At the vdW-DF2 level, NiSiP2 (space group C2) shows a cell volume per atom of 18 Å^3/atom. According to DFT-HSE06, InGa3P3As (space group R3m) (-1% biaxial strain in the (0001) plane) has a calculated band-gap energy of 1.2 eV. At the GW (G₀W₀@r²SCAN) level, GaBNP (space group No. 26) (-1.2% [100] uniaxial strain) shows a calculated minimum direct band gap of 1.612 eV. According to DFT-r2SCAN, CuAg2SnTe4 (space group No. 121) has a lattice parameter a of 6.146 angstrom, a unit-cell parameter c of 13.08 angstrom, a density of 6.105 g/cm3 and a mean NN distance of 2.645 angstrom. According to DFT-PBEsol, GaSi5 (space group No. 164) (remark: doubtful) has a unit-cell parameter c of 13.66 angstrom. According to r²SCAN+D4, 3R-silver aluminium oxide (biaxial ε∥ = +2.4%, (10-10) plane) has a static k value of 10. According to r²SCAN+SOC, IrAgCu6 (space group P4/mmm) has a ΔHf of 0.1 eV/atom. According to DFT-PBEsol, CaMg5Bi4 (space group P-3m1) (remark: doubtful: the gap is so narrow that the bands may be crossed or inverted) has a calculated minimum direct band gap of 0.142 eV. At the Stillinger-Weber (force field) level, Cd2Hg3S3Se2 (space group No. 44) (biaxial ε∥ = -1.2%, (001) plane) shows an E_strain of 2.057 meV/atom and a ⟨σ∥⟩ (tension positive) of -1.068 GPa. At the MACE-MPA-0 (machine-learned potential) level, AlCo2Ni (space group No. 123) shows a ΔHf of -0.3 eV/atom. At the HISS level, CsCl-type CoFe (remark: without LO-TO splitting) shows a highest Γ-point phonon frequency of 284 cm-1. In the lab, CdTe (F-43m) shows a band gap of 1.47 eV (zinc blende, 298 K). At the r²SCAN+D4 level, cadmium(II) telluride shows a calculated band-gap energy of 1.2 eV.